Task: estimate the DFT-r2SCAN result for an isolated [001] wire in vacuum, 0.65 nm in diameter, of CuAl₂ (I4/mcm) (11 atoms/cell, cell formula Al₇Cu₄).
Answer: bond deficit of the ideal cut normalised to the bulk bond count (r_cut = 3.06 Å) 37 % and undercoordinated atom fraction (as cut, before relaxation) 100 %

Task: estimate the DFT-r2SCAN result for a free-standing 1.2 nm diameter [110] nanowire of PtAl (P213) (54 atoms per repeat, as Al27Pt27).
Answer: bond deficit of the ideal cut normalised to the bulk bond count (r_cut = 3.12 Å) 22 % and undercoordinated atom fraction (as cut, before relaxation) 67 %

Q: What does DFT-r2SCAN give for an isolated [100] wire in vacuum, 0.8 nm in diameter, of WSi₂ (I4/mmm) (12 atoms/cell, cell formula W₄Si₈)?
A: The bond deficit of the ideal cut normalised to the bulk bond count (r_cut = 3.13 Å) is 35 % and the undercoordinated atom fraction (as cut, before relaxation) is 83 %.

Q: What does DFT-r2SCAN give for a free-standing 0.57 nm diameter [111] nanowire of Ir (Fm-3m) (12 atoms per repeat)?
A: The bond deficit of the ideal cut normalised to the bulk bond count (r_cut = 3.27 Å) is 46 % and the undercoordinated atom fraction (as cut, before relaxation) is 100 %.

Q: What does DFT-r2SCAN give for an isolated [0001] wire in vacuum, 0.44 nm in diameter, of TaN (P6̄m2) (4 atoms/cell, cell formula Ta₂N₂)?
A: The bond deficit of the ideal cut normalised to the bulk bond count (r_cut = 2.67 Å) is 50 % and the undercoordinated atom fraction (as cut, before relaxation) is 100 %.

Q: What does DFT-r2SCAN give for a free-standing 0.92 nm diameter [100] nanowire of Cu (Fm-3m) (21 atoms per repeat)?
A: The bond deficit of the ideal cut normalised to the bulk bond count (r_cut = 3.03 Å) is 27 % and the undercoordinated atom fraction (as cut, before relaxation) is 76 %.

Q: What does DFT-r2SCAN give for an isolated [0001] wire in vacuum, 0.64 nm in diameter, of Os (P6₃/mmc) (10-atom repeat unit)?
A: The bond deficit of the ideal cut normalised to the bulk bond count (r_cut = 3.21 Å) is 40 % and the undercoordinated atom fraction (as cut, before relaxation) is 100 %.

Q: What does DFT-r2SCAN give for an isolated [21̄1̄0] wire in vacuum, 1.21 nm in diameter, of Ru (P6₃/mmc) (23-atom repeat unit)?
A: The bond deficit of the ideal cut normalised to the bulk bond count (r_cut = 3.17 Å) is 20 % and the undercoordinated atom fraction (as cut, before relaxation) is 61 %.